{"formula": "TiPt6Pd", "sg": "P4/mmm", "case": "+2% biaxial strain in the (001) plane", "xc": "HSE", "calculated band-gap energy [eV]": 0.0}
{"formula": "BaZnGe3", "sg": "I4mm", "xc": "GGA-PBEsol", "intrinsic resistivity at 300 K [μΩ·cm]": 17}